Si3Ge (P-4m2) at a substitutional Tl doping level of 1.5×10²¹/cm³ (4.17% of Si positions), ordered (non-random) alloy, ordered array of neutral dopants, site adjacent to 2 Si and 2 Ge atoms, undoped-host r2SCAN cell, site point group C2v
functional: DFT (r2SCAN)
remark: the same calculation in HSE06 missed its lab check; another form is close in energy, and other methods may prefer it
rigid-band optical mass change on switching on spin-orbit coupling (undoped host at the same hole concentration): 2 %

SiGe (F-43m) with Be on 1.56% of the Si sites (3.7×10²⁰ cm⁻³), ordered alloy, periodic array of neutral dopants, at the undoped r2SCAN lattice
functional: DFT (r2SCAN)
remark: the same calculation in HSE06 missed its lab check
rigid-band optical mass change on switching on spin-orbit coupling (undoped host at the same hole concentration): 8 %